DFT results

According to transition-state theory on HSE06-D3(BJ)//r2SCAN+rVV10 (no better than guessing on published processes), the initial uptake of trimethylaluminium with no inhibitor on model native CuO_x surface (Cu2O(100), 5.6 bridge-bonded OH per nm²) relative to an amorphous SiO2 surface (4.1 OH per nm²) (under 10 Pa of precursor) (remark: r2SCAN+rVV10 missed its lab check on sticking probabilities; first steps on ideal surfaces, not a film's selectivity; one patch of a glass that a learned potential made; the slab has a lower form; this approach missed its lab check on selectivity) has a log10 of the uptake rate on oxidised Cu over that on SiO2 at 150 °C of 0.0, a log10 of the uptake rate on oxidised Cu over that on SiO2 at 250 °C of 0.0 and a log10 of the uptake rate on oxidised Cu over that on SiO2 at 350 °C of 0.0.